Calculated properties

Boltzmann equation in r2SCAN+U run on KBaCoF6 [F-43m] finished: κL,max/κL,min at 300 K from the r²SCAN+U phonon BTE = 1.00